DFT results

Q: What does r2SCAN give for cubic ZnS (F-43m) with I on 1.56% of the S sites (4.0×10²⁰ cm⁻³) (periodic array of neutral dopants, at the undoped r2SCAN lattice, no spin-orbit coupling) (remark: not checked against measurements)?
A: The impurity potential seen by electrons 0.81 eV from EC at a crystal momentum transfer of 0.51 Å⁻¹ (rms matrix element × V_cell) is 48 eV Å³.

Task: estimate the HSE06 on r2SCAN geometries result for anatase TiO2 (I41/amd) doped with Si on 6.25% of the Ti sites (1.8×10²¹ cm⁻³) (periodically repeated neutral dopants, lattice constants fixed at the undoped r2SCAN values, no SOC) (remark: not checked against measurements).
Answer: impurity potential seen by electrons 0.12 eV from EC at a crystal momentum transfer of 0.66 Å⁻¹ (rms matrix element × V_cell) 30 eV Å³

Q: What does r2SCAN give for indium-doped Zn2SnO4 (P4122) with In substituting on 3.12% of Zn sites (7.7×10²⁰ cm⁻³) (dopants: neutral and periodic, site neighbors: 6 O, lattice: undoped r2SCAN, site symmetry: 2, SOC: off) (remark: not checked against measurements; another form is close in energy, and other methods may prefer it)?
A: The impurity potential seen by electrons 1.11 eV from EC at a crystal momentum transfer of 0.63 Å⁻¹ (rms matrix element × V_cell) is 62 eV Å³.

Task: estimate the HSE06 on r2SCAN geometries result for InGaZnO4 (space group R3m) doped with 1.4×10²¹ cm⁻³ Y on 11.1% of the In sites (Ga and Zn on separate crystal planes, periodically arranged neutral dopants, cell fixed to the undoped r2SCAN one, spin-orbit interaction omitted) (remark: not checked against measurements).
Answer: impurity potential seen by electrons 1.51 eV from EC at a crystal momentum transfer of 0.73 Å⁻¹ (rms matrix element × V_cell) 28 eV Å³

Q: What does TASK on r2SCAN geometries give for hexagonal ZnO (P63mc) in which Ge substitutes for 2.08% of the Zn (dopant concentration 8.8×10²⁰ cm⁻³) (periodically repeated neutral impurity with 3m point symmetry, at the pure host's r2SCAN lattice constants, SOC not included) (remark: not checked against measurements)?
A: The impurity potential seen by electrons 1.05 eV from EC at a crystal momentum transfer of 0.60 Å⁻¹ (rms matrix element × V_cell) is 130 eV Å³.

Q: What does LAK on r2SCAN geometries give for rutile GeO2 (P42/mnm) with Ti on 4.17% of the Ge sites (1.5×10²¹ cm⁻³) (periodic array of neutral dopants, at the undoped r2SCAN lattice, no spin-orbit coupling) (remark: not checked against measurements)?
A: The impurity potential seen by electrons 1.54 eV from EC at a crystal momentum transfer of 0.73 Å⁻¹ (rms matrix element × V_cell) is 47 eV Å³.

Task: estimate the TASK on r2SCAN geometries result for In-substituted α-Ga2O3 (R-3c) ([In] = 1.3×10²¹ cm⁻³, 3.12% of Ga sites) (periodically repeated neutral dopants, lattice constants fixed at the undoped r2SCAN values, no SOC) (remark: not checked against measurements).
Answer: impurity potential seen by electrons 1.31 eV from EC at a crystal momentum transfer of 0.70 Å⁻¹ (rms matrix element × V_cell) 15 eV Å³

Q: What does LAK on r2SCAN geometries give for AlSb (F-43m) at a substitutional O doping level of 5.4×10²⁰ cm⁻³ (Sb-site dopant fraction x = 3.12%) (q = 0 dopants in a periodic supercell, undoped-host r2SCAN+rVV10 lattice parameters, 3m site symmetry, scalar-relativistic) (remark: not checked against measurements)?
A: The impurity potential seen by electrons 0.02 eV from EC at a crystal momentum transfer of 1.02 Å⁻¹ (rms matrix element × V_cell) is 89 eV Å³.

Task: estimate the TASK on r2SCAN geometries result for crystalline GaAs (F-43m) containing 6.25 Sb_As impurities per hundred As sites (1.4×10²¹ cm⁻³) (periodically repeated neutral dopants, lattice constants fixed at the undoped r2SCAN values, no SOC) (remark: not checked against measurements).
Answer: impurity potential seen by electrons 0.41 eV from EC at a crystal momentum transfer of 1.11 Å⁻¹ (rms matrix element × V_cell) 46 eV Å³

Task: estimate the TASK on r2SCAN geometries result for molybdenum-doped Zn2SnO4 (P4122) with Mo substituting on 6.25% of Sn sites (7.7×10²⁰ cm⁻³) (periodically repeated neutral dopants, lattice constants fixed at the undoped r2SCAN values, no SOC) (remark: not checked against measurements).
Answer: impurity potential seen by electrons 1.11 eV from EC at a crystal momentum transfer of 0.63 Å⁻¹ (rms matrix element × V_cell) 62 eV Å³

Task: estimate the TASK on r2SCAN geometries result for GaAs (F-43m) with Al on 3.12% of the Ga sites (6.9×10²⁰ cm⁻³) (periodic array of neutral dopants, at the undoped r2SCAN lattice, no spin-orbit coupling) (remark: not checked against measurements).
Answer: impurity potential seen by electrons 0.42 eV from EC at a crystal momentum transfer of 0.96 Å⁻¹ (rms matrix element × V_cell) 37 eV Å³

Q: What does HSE06 on r2SCAN geometries give for GaAlAs2 (P-4m2) with S on 3.12% of the As sites (6.8×10²⁰ cm⁻³) (ordered alloy, periodic array of neutral dopants, at the undoped r2SCAN lattice, no spin-orbit coupling) (remark: not checked against measurements)?
A: The impurity potential seen by electrons 0.00 eV from EC at a crystal momentum transfer of 1.11 Å⁻¹ (rms matrix element × V_cell) is 110 eV Å³.

Task: estimate the TASK on r2SCAN geometries result for MgZnO2:Ga (space group Pmc2₁) with Ga substituting 12.5% of Zn, [Ga_Zn] = 2.6×10²¹ cm⁻³ (ordered alloy, neutral dopants in a periodic supercell, undoped r2SCAN lattice parameters, without SOC) (remark: not checked against measurements).
Answer: impurity potential seen by electrons 1.88 eV from EC at a crystal momentum transfer of 0.96 Å⁻¹ (rms matrix element × V_cell) 29 eV Å³

Task: estimate the LAK on r2SCAN geometries result for anatase TiO2 (I41/amd) doped with Hf on 6.25% of the Ti sites (1.8×10²¹ cm⁻³) (periodically repeated neutral dopants, lattice constants fixed at the undoped r2SCAN values, no SOC) (remark: not checked against measurements).
Answer: impurity potential seen by electrons 0.12 eV from EC at a crystal momentum transfer of 0.66 Å⁻¹ (rms matrix element × V_cell) 38 eV Å³

Q: What does TASK on r2SCAN geometries give for CdTe (F-43m) at a substitutional Cl doping level of 9.0×10²⁰ cm⁻³ (Te-site dopant fraction x = 6.25%) (ordered doping with neutral centers, lattice parameters constrained to undoped r2SCAN+rVV10 values, excluding spin-orbit coupling) (remark: not checked against measurements)?
A: The impurity potential seen by electrons 1.06 eV from EC at a crystal momentum transfer of 0.96 Å⁻¹ (rms matrix element × V_cell) is 88 eV Å³.

Q: What does LAK on r2SCAN geometries give for hexagonal ZnO (P63mc) in which H substitutes for 1.39% of the O (dopant concentration 5.9×10²⁰ cm⁻³) (periodically repeated neutral dopants, lattice constants fixed at the undoped r2SCAN values, no SOC) (remark: not checked against measurements)?
A: The impurity potential seen by electrons 0.54 eV from EC at a crystal momentum transfer of 0.40 Å⁻¹ (rms matrix element × V_cell) is 120 eV Å³.

Task: estimate the TASK on r2SCAN geometries result for the R3m phase of InGaZnO4 with silicon impurities occupying 4% of the zinc lattice sites (4.9×10²⁰ per cm³) (Ga and Zn on separate crystal planes, periodically arranged neutral dopants, cell fixed to the undoped r2SCAN one, site point group m, spin-orbit interaction omitted) (remark: not checked against measurements).
Answer: impurity potential seen by electrons 0.80 eV from EC at a crystal momentum transfer of 0.50 Å⁻¹ (rms matrix element × V_cell) 61 eV Å³

Q: What does r2SCAN give for SrTiO3 in the cubic Pm-3m structure with 1.23% of the O atoms replaced by H (6.2×10²⁰ cm⁻³) (periodically repeated neutral dopants, lattice constants fixed at the undoped r2SCAN values, no SOC) (remark: not checked against measurements)?
A: The impurity potential seen by electrons 0.04 eV from EC at a crystal momentum transfer of 0.54 Å⁻¹ (rms matrix element × V_cell) is 7 eV Å³.

Task: estimate the r2SCAN result for hexagonal ZnO (P63mc) in which V substitutes for 1.39% of the Zn (dopant concentration 5.9×10²⁰ cm⁻³) (periodically repeated neutral dopants, lattice constants fixed at the undoped r2SCAN values, no SOC) (remark: not checked against measurements).
Answer: impurity potential seen by electrons 0.54 eV from EC at a crystal momentum transfer of 0.40 Å⁻¹ (rms matrix element × V_cell) 9 eV Å³

Q: What does TASK on r2SCAN geometries give for cubic ZnS (F-43m) with Al on 1.56% of the Zn sites (4.0×10²⁰ cm⁻³) (periodic array of neutral dopants, at the undoped r2SCAN lattice, no spin-orbit coupling) (remark: not checked against measurements)?
A: The impurity potential seen by electrons 0.81 eV from EC at a crystal momentum transfer of 0.51 Å⁻¹ (rms matrix element × V_cell) is 79 eV Å³.

Task: estimate the LAK on r2SCAN geometries result for InAlP2:C (P-4m2, [C] = 6.8×10²⁰ cm⁻³, 6.25% of Al sites) (ordered alloy host, neutral dopants in a periodic supercell, lattice fixed at undoped r2SCAN values, Cs site, without spin-orbit coupling) (remark: not checked against measurements; another form is close in energy, and other methods may prefer it).
Answer: impurity potential seen by electrons 0.14 eV from EC at a crystal momentum transfer of 1.11 Å⁻¹ (rms matrix element × V_cell) 73 eV Å³

Task: estimate the HSE06 on r2SCAN geometries result for wurtzite CdS (P6₃mc) in which 2.78% of the Cd sites hold In, a dopant density of 5.5×10²⁰ cm⁻³ (ordered doping with neutral centers, lattice parameters constrained to undoped r2SCAN+rVV10 values, excluding spin-orbit coupling) (remark: not checked against measurements).
Answer: impurity potential seen by electrons 0.85 eV from EC at a crystal momentum transfer of 0.47 Å⁻¹ (rms matrix element × V_cell) 200 eV Å³

Q: What does TASK on r2SCAN geometries give for crystalline AlP (F-43m) containing 6.25 S_P impurities per hundred P sites (1.5×10²¹ cm⁻³) (periodically repeated neutral dopants, lattice constants fixed at the undoped r2SCAN values, no SOC) (remark: not checked against measurements)?
A: The impurity potential seen by electrons 0.00 eV from EC at a crystal momentum transfer of 1.15 Å⁻¹ (rms matrix element × V_cell) is 49 eV Å³.

Task: estimate the LAK on r2SCAN+rVV10 geometries result for HfS2 (P-3m1) with 5.56% of the S sites occupied by Cl (1.7×10²¹ cm⁻³) (periodically doped bulk layered solid, neutral dopants, cell held at the pristine r2SCAN+rVV10 size and shape, no spin-orbit interaction) (remark: not checked against measurements).
Answer: impurity potential seen by electrons 0.17 eV from EC at a crystal momentum transfer of 0.76 Å⁻¹ (rms matrix element × V_cell) 18 eV Å³

Q: What does HSE06 on r2SCAN geometries give for cerium-doped c-SrTiO3 (Pm-3m) (Ce on 6.25% of Ti sites, 1.0×10²¹ Ce atoms per cm³) (periodically repeated neutral dopants, lattice constants fixed at the undoped r2SCAN values, no SOC) (remark: not checked against measurements; forms that distort the whole host were lower)?
A: The impurity potential seen by electrons 0.09 eV from EC at a crystal momentum transfer of 0.80 Å⁻¹ (rms matrix element × V_cell) is 120 eV Å³.

Task: estimate the TASK on r2SCAN geometries result for In2O3:Si (Ia-3, [Si] = 4.8×10²⁰ cm⁻³, 1.56% of In sites) (dopants: neutral and periodic, site neighbors: 6 O, lattice: undoped r2SCAN, site symmetry: -3, SOC: off) (remark: not checked against measurements; another form is close in energy, and other methods may prefer it).
Answer: impurity potential seen by electrons 0.99 eV from EC at a crystal momentum transfer of 0.54 Å⁻¹ (rms matrix element × V_cell) 7 eV Å³

Task: estimate the HSE06 on r2SCAN geometries result for 4H-SiC (space group P6₃mc) in which Pb replaces 2.78% of the Si atoms (1.3×10²¹ cm⁻³) (neutral dopant in a periodic supercell, hexagonal site with 4 C neighbors, undoped r2SCAN lattice parameters, 3m site symmetry, without SOC) (remark: not checked against measurements; another form is close in energy, and other methods may prefer it).
Answer: impurity potential seen by electrons 0.40 eV from EC at a crystal momentum transfer of 0.79 Å⁻¹ (rms matrix element × V_cell) 17 eV Å³

Task: estimate the LAK on r2SCAN geometries result for InP (F-43m) at a substitutional Tl doping level of 3.1×10²⁰ cm⁻³ (In-site dopant fraction x = 1.56%) (ordered doping with neutral centers, lattice parameters constrained to undoped r2SCAN+rVV10 values, excluding spin-orbit coupling) (remark: not checked against measurements).
Answer: impurity potential seen by electrons 0.88 eV from EC at a crystal momentum transfer of 0.93 Å⁻¹ (rms matrix element × V_cell) 120 eV Å³

Q: What does LAK on r2SCAN geometries give for α-Ga2O3 (R-3c) doped with Cl on 1.04% of the O sites (6.5×10²⁰ cm⁻³) (periodically repeated neutral dopants, lattice constants fixed at the undoped r2SCAN values, no SOC) (remark: not checked against measurements)?
A: The impurity potential seen by electrons 1.04 eV from EC at a crystal momentum transfer of 0.59 Å⁻¹ (rms matrix element × V_cell) is 28 eV Å³.

Task: estimate the LAK on r2SCAN+rVV10 geometries result for Se-doped 2H-MoS2 (P63/mmc) with 2.08% of S sites substituted (7.7×10²⁰ cm⁻³) (periodically doped bulk layered solid, neutral dopants, cell held at the pristine r2SCAN+rVV10 size and shape, no spin-orbit interaction) (remark: not checked against measurements).
Answer: impurity potential seen by electrons 0.00 eV from EC at a crystal momentum transfer of 1.32 Å⁻¹ (rms matrix element × V_cell) 21 eV Å³

Q: What does r2SCAN give for crystalline InP (F-43m) containing 6.25 B_In impurities per hundred In sites (1.2×10²¹ cm⁻³) (ordered doping with neutral centers, lattice parameters constrained to undoped r2SCAN+rVV10 values, excluding spin-orbit coupling) (remark: not checked against measurements)?
A: The impurity potential seen by electrons 0.81 eV from EC at a crystal momentum transfer of 1.07 Å⁻¹ (rms matrix element × V_cell) is 57 eV Å³.

Q: What does TASK on r2SCAN geometries give for InGaZnO4 (R3m) with Mn on 11.1% of the Zn sites (1.4×10²¹ cm⁻³) (crystal with Ga and Zn in separate layers, periodic array of neutral dopants, at the undoped r2SCAN lattice, no spin-orbit coupling) (remark: not checked against measurements)?
A: The impurity potential seen by electrons 1.51 eV from EC at a crystal momentum transfer of 0.73 Å⁻¹ (rms matrix element × V_cell) is 19 eV Å³.